DFT results

CaBiCrO5 (calcium bismuth chromium oxide) (space group Pbca) / r2SCAN+U (remark: the magnetic order is undecided) / net magnetization: 0.1 Bohr magnetons per atom
Ca48Ge7SiO64 (space group Fm-3m) / DFT-r2SCAN / volume per atom: 14 A^3/atom